First-principles data

HSE06+D3(BJ) gives C3HClS3 in P2_1/c, no. 14 a theoretical band gap of 3.09 eV.